| Compound | Symmetry | Method | Result | measured |
|---|---|---|---|---|
| RhAl2 | Fm-3m | DFT-PBE | mass per unit volume 5.15 g/cm^3; energy above the convex hull of competing phases 140 meV per atom; cohesive energy of the solid 4.87 eV atom⁻¹; DOS at the Fermi level 0.50 per eV per atom | - |
| SrGaSiH | P3m1 | DFT-PBE | mass per unit volume 4.08 g/cm^3; energy above the convex hull of competing phases -11 meV per atom; cohesive energy of the solid 3.18 eV atom⁻¹ | - |
| Lu2Zr4SnSb2 | I4/mmm | DFT-r2SCAN | mass per unit volume 8.34 g/cm^3; energy above the convex hull of competing phases 17 meV per atom; cohesive energy of the solid 5.15 eV atom⁻¹; DOS at the Fermi level 0.98 per eV per atom | - |
| KPt2S3 | R-3m | DFT-r2SCAN | mass per unit volume 6.27 g/cm^3; energy above the convex hull of competing phases -50 meV per atom; cohesive energy of the solid 4.32 eV atom⁻¹ | KPt2S3 (phase not stated): density 6.44 g/cm³ (288 K) |
| Ni6SiSe4 | I4/mmm | r2SCAN+rVV10 | mass per unit volume 6.45 g/cm^3; cohesive energy of the solid 4.42 eV atom⁻¹; DOS at the Fermi level 0.601 per eV per atom | - |
| Cs2RbInCl6 | P1 | r2SCAN+rVV10 | mass per unit volume 3.28 g/cm^3; cohesive energy of the solid 3.30 eV atom⁻¹ | - |
| Sr3MgCoO6 | R-3c | r2SCAN+U | mass per unit volume 5.10 g/cm^3; energy above the convex hull of competing phases 161 meV per atom | - |
| Ti3B2O | Cmmm | DFT-PBE | mass per unit volume 4.84 g/cm^3; energy above the convex hull of competing phases 6 meV per atom; cohesive energy of the solid 6.67 eV atom⁻¹; DOS at the Fermi level 0.43 per eV per atom | - |
| SrNi(CN)2 | R-3m | DFT-r2SCAN | mass per unit volume 2.75 g/cm^3; energy above the convex hull of competing phases 401 meV per atom; cohesive energy of the solid 5.46 eV atom⁻¹ | - |
| KNa2Cd3P3 | P6_3/mcm | DFT-r2SCAN | mass per unit volume 3.86 g/cm^3; energy above the convex hull of competing phases 55 meV per atom; cohesive energy of the solid 2.23 eV atom⁻¹ | - |
| Tl6SnI10 | P-31c | r2SCAN+rVV10 | mass per unit volume 6.82 g/cm^3; energy above the convex hull of competing phases 0 meV per atom; cohesive energy of the solid 2.52 eV atom⁻¹ | - |
| CuFeS2 | R3m | DFT-r2SCAN | mass per unit volume 4.21 g/cm^3; energy above the convex hull of competing phases 66 meV per atom; cohesive energy of the solid 4.09 eV atom⁻¹ | CuFeS2 (chalcopyrite, I-42d): density 4.3 g/cm³ |
| RbMgAs | P4/nmm | DFT-PBE | mass per unit volume 3.46 g/cm^3; energy above the convex hull of competing phases -106 meV per atom; cohesive energy of the solid 2.41 eV atom⁻¹ | - |
| Li2MnGeO4 | Pmn21 | r2SCAN+rVV10 | mass per unit volume 3.90 g/cm^3; energy above the convex hull of competing phases 5 meV per atom; cohesive energy of the solid 4.90 eV atom⁻¹ | - |
| Ag2HgSnSe4 | Pc | r2SCAN+rVV10 | mass per unit volume 6.39 g/cm^3; energy above the convex hull of competing phases 12 meV per atom; cohesive energy of the solid 2.94 eV atom⁻¹ | Ag2HgSnSe4 (orthorhombic, Pmn21): density 6.523 g/cm³ (calculated from X-ray data) |
| TiV2Mo3B4 | Amm2 | DFT-r2SCAN | mass per unit volume 7.41 g/cm^3; energy above the convex hull of competing phases 2 meV per atom; cohesive energy of the solid 6.28 eV atom⁻¹; DOS at the Fermi level 0.29 per eV per atom | - |
| Cs2Ag2ZrTe4 | P42/mcm | DFT-PBE | mass per unit volume 5.20 g/cm^3; energy above the convex hull of competing phases -56 meV per atom; cohesive energy of the solid 3.30 eV atom⁻¹ | - |
| Mg2TiPt3 | P4/mmm | DFT-r2SCAN | mass per unit volume 12.19 g/cm^3; cohesive energy of the solid 5.13 eV atom⁻¹; DOS at the Fermi level 0.36 per eV per atom | - |
| Ba2MnCl6 | Fm-3m | DFT-PBE | mass per unit volume 3.79 g/cm^3; energy above the convex hull of competing phases 104 meV per atom; cohesive energy of the solid 3.83 eV atom⁻¹ | - |
| CuNI | Pnnm | DFT-r2SCAN | mass per unit volume 4.55 g/cm^3; energy above the convex hull of competing phases 11 meV per atom; cohesive energy of the solid 3.45 eV atom⁻¹ | - |
| Na2B3O | Cmcm | r2SCAN+rVV10 | mass per unit volume 2.30 g/cm^3; energy above the convex hull of competing phases 305 meV per atom; cohesive energy of the solid 4.60 eV atom⁻¹; DOS at the Fermi level 0.17 per eV per atom | - |
| CoTa2O6 | C2/c | r2SCAN+U | mass per unit volume 8.07 g/cm^3; energy above the convex hull of competing phases 13 meV per atom | - |
| KCu3O4 | P4/mmm | r2SCAN+rVV10 | mass per unit volume 4.42 g/cm^3 | - |
| NaSbO3 | Im-3 | DFT-r2SCAN | mass per unit volume 5.59 g/cm^3; cohesive energy of the solid 4.15 eV atom⁻¹ | NaSbO3 (brizziite, R-3): density 4.95 g/cm³ (calculated from X-ray cell) |